{"formula": "Ta5W", "sg": "P-3m1", "case": "at 4 GPa", "xc": "HSE06", "lowest optical phonon at the zone centre (negative if imaginary) [cm⁻¹]": 109.5}
{"formula": "ZrTe2", "sg": "R-3m", "case": "+0.5% biaxial strain in the (0001) plane", "xc": "HSE06+D3(BJ)", "calculated band gap [eV]": 0.0}